Fe-cordierite (Fe2Al4Si5O18); r2SCAN+U; nearest neighbours (Si–O) 1.58 Å; nearest neighbours (Al–O) 1.71 Å; nearest neighbours (Fe–O) 2.14 Å
horváthite-(Y) (NaY(CO3)F2); r²SCAN; nearest neighbours (C–O) 1.26 Å; nearest neighbours (Y–F) 2.22 Å; nearest neighbours (Na–F) 2.34 Å